Calculated properties

At the Stillinger-Weber (force field) level, tetragonal ordered HgS₀.₇₅Te₀.₂₅ (P-4m2) (ordered P-4m2 structure) shows a volume of 27.0 Å³/atom.

According to HSE06@PBE, trigonal MgCd₂ZnO₄ (P3m1) ((11-20)-plane biaxial strain: -1%) has a calculated band gap of 1.77 eV.

At the r2SCAN meta-GGA level, trigonal lanthanum gadolinium oxide (P3m1) shows a hole mass (harmonic mean over directions) of 1.281 m_e and a largest spin moment on one atom of 6.755 μB.

At the PBE+D3(BJ) level, trigonal Ga₄Te₂SeS (P3m1) shows a calculated smallest direct gap of 0.301 eV.

According to DFT-LDA, trigonal CdZn₂Te₃ (P3m1) has a density of 5.968 g/cm³, a mean distance to the nearest neighbour of 2.628 Å, a lattice constant a of 4.336 Å, a lattice constant c of 10.70 Å and a mean distance from the Te site to its 4 nearest neighbours of 2.664 Å.

At the GFN1-xTB (tight binding) level, monoclinic Al₄PAs₂Sb (Cm) (in the Ga₄PAs₂Sb lattice) shows a lowest optical phonon at the zone centre (negative if imaginary) of 40.67 cm⁻¹.

At the DFT (PBEsol) level, tetragonal La₂FeAlO₆ (P4/mmm) (under 20 GPa pressure) shows a density of states within about 0.2 eV of the Fermi level of 0.245 states/eV per atom and a spin polarisation near the Fermi level of -61.90 %.

At the GW (G0W0 from PBE) level, rhombohedral ordered AlP₀.₅Sb₀.₅ (R3m) ((0001)-plane biaxial strain: -0.5%) shows a calculated band gap of 1.17 eV.

According to RPBE, rock-salt vanadium(III) nitride (in the VC lattice) (remark: without LO-TO splitting) has a top optical phonon of 305 cm-1.

At the DFT-LDA level, tetragonal TiWZn₆ (P4/mmm) ((001)-plane biaxial strain: +1%) shows a density of states within about 0.2 eV of the Fermi level of 0.360 states/eV per atom, an energy relative to the unstrained cell of 1.800 meV/atom and a mean in-plane stress, positive in tension of 2.261 GPa.

At the r2SCAN meta-GGA level, tetragonal NbZrCrN₃ (I4mm) shows a net moment of 0.00 μB/atom.

According to DFT (PBEsol), tetragonal RuNiSi₂ (P4/mmm) (under 6 GPa pressure) has a density of states within about 0.2 eV of the Fermi level of 0.317 states/eV per atom and a mean Fermi velocity of 4.963 10⁵ m/s.